1. ferroelectric orthorhombic HfO2, Ta–La complex (Ta(Hf)–La(Hf)), charge -1, spin 1/2, about C1 symmetry, nucleus: Hf with 7 O at 2.04 to 2.24 Å, 3.51 Å from the atom with the most spin: HSE06 (remark: hardly checked against measurements for such a metal; the electron may be partly the host's own; the isotropic part lacks core polarization) ¹⁷⁷Hf Fermi contact hyperfine interaction 18.8 MHz, dipolar ¹⁷⁷Hf hyperfine coupling constant T (A∥ = a_iso + 2T) 0.72 MHz